Computed values

## OH-terminated amorphous SiO2 (4.1 OH nm⁻²), reaction O-H* + BuCHCH2 → O-(BuCHCH2·H)* (BuCHCH2 = 1-hexene), surface cell area 1.45 nm², p = 10 Pa
transition-state theory on HSE06-D3(BJ)//r2SCAN+rVV10 results
remark: r2SCAN+rVV10 missed its lab check on sticking probabilities; a higher saddle may lie on the way; an unconfirmed saddle; an upper limit; from a constrained structure, not a true saddle; one patch of a glass that a learned potential made; the slab has a lower form
Arrhenius activation energy of the reaction from the adsorbed state (250 °C): 1.57 eV
log10 of the rate constant of the reaction from the adsorbed state in s⁻¹ (250 °C): -2.5
log10 of the reverse rate constant in s⁻¹ (250 °C): -4.8
log10 of the forward rate per site in s⁻¹, ignoring the reverse reaction (250 °C): -8.6